First-principles data

| Formula | Symmetry | Theory | Formation enthalpy [eV atom⁻¹] |
|---|---|---|---|
| Pt3 Sc2 Si2 | Pbam | revTPSS | -1.23 |
| Al3 B1 C3 | P63/mmc | r²SCAN | -0.22 |
| Co1 In1 O5 Te1 | P1 | r²SCAN+U+rVV10 | -1.40 |
| Bi1 O6 Rh1 Ru1 | P21/c | r²SCAN+rVV10 | -1.15 |